formula & symmetry & theory & computed E$_{g}$^dir − E$_{g}$ (DD-RSH-CAM) [eV] \\
\hline
MgAl2O4 spinel & Fd-3m & DD-RSH-CAM & 0.00 \\
trigonal Mg$_{5}$CdS$_{6}$ & P31m, No. 157 & DD-RSH-CAM with spin-orbit coupling & 0.00 \\
orthorhombic Y$_{3}$GaO$_{6}$ & Cmc2$_{1}$, No. 36 & DD-RSH-CAM with spin-orbit coupling & 0.11 \\
rhombohedral Ag$_{3}$AuO$_{2}$ & R$\bar{3}$m, No. 166 & DD-RSH-CAM with spin-orbit coupling & 0.05 \\
tetragonal AgZn$_{2}$InTe$_{4}$ & I$\bar{4}$2m, No. 121 & DD-RSH-CAM with spin-orbit coupling & 0.00 \\
hexagonal Ba$_{3}$Te$_{2}$O$_{9}$ & P6$_{3}$/mmc, No. 194 & DD-RSH-CAM with spin-orbit coupling & 0.00 \\
AgTa3O8 & Ibam & DD-RSH-CAM with spin-orbit coupling & 0.00 \\
rhombohedral ScNbNi$_{2}$Sn$_{2}$ & R3m, No. 160 & DD-RSH-CAM with spin-orbit coupling & 0.61 \\
mullite-type Bi$_{2}$Ga$_{4}$O$_{9}$ & - & DD-RSH-CAM with spin-orbit coupling & 0.07 \\
monoclinic Mg$_{3}$SeS$_{2}$ & Cc, No. 9 & DD-RSH-CAM with spin-orbit coupling & 0.00 \\